Simulation summary

Experimentally, Fe2Gd (Fd-3m) has a = 7.4 Å (C15 Laves (MgCu2 type)). BLYP gives C15 Fe2Gd a cell parameter a of 7.410 Å.

When CsCl (Pm-3m) is measured, the longitudinal speed of sound is 2.839 km/s (CsCl structure, polycrystal, derived from elastic constants and density, VRH average), the transverse speed of sound is 1.586 km/s (CsCl type, 298 K, Hill average from single-crystal constants, ultrasonic pulse) and the Debye temperature is 159 K (CsCl structure, 298 K, from elastic constants, from room-temperature elastic constants). LAK gives B2 caesium chloride a longitudinal elastic wave velocity of 3.13 km s⁻¹, a S-wave velocity V_S of 1.74 km s⁻¹ and a Debye temperature T_D of 176 K.